Simulation summary

bilayer ScOBr / r2SCAN+rVV10 / ideal work of separation 0.216 J m⁻² / shear stiffness per unit area 14.8 GPa/nm / vertical separation Δz from the lower layer's top atom to the upper layer's bottom atom 2.87 Å
P4/mbm Mo3B2(100) on F-43m BeTe(110) / r2SCAN+rVV10 (remark: this method failed a lab check: work of separation) / work of separation W_sep 1.99 J m⁻²
Fm-3m BaF2(111) on P-3m1 Pr2O3(0001) / r2SCAN+rVV10 / work of separation W_sep 0.651 J m⁻² / shortest nearest-neighbour distance across the interface 2.46 Å / interface dipole -1.40 eV
P-3m1 HfTe2(0001) on F-43m AlAs(111)B, fit 3 / r2SCAN+rVV10 (remark: this method failed a lab check: work of separation) / work of separation W_sep 0.420 J m⁻²